MoF6(a) → MoF5(a) + F(a) on the Mo(321) surface with a preadsorbed fluorine density of 10.8 atoms/nm², periodic surface cell of 1.11 square nanometres by rev-vdW-DF2 (remark: this method missed its lab check on clean surfaces' barriers; any barrier to entering the layer is left out) → transition-state energy relative to the gas-phase reactant -0.57 eV